First-principles data

r2SCAN+D3(BJ) predicts that GeN4O2Ti3 in No. 1 (remark: doubtful: it includes the strain energy of another functional's geometry) has a mixing energy relative to Ge2N2O and Ti2N2O in the Cmc21 structure of 30.67 meV/atom.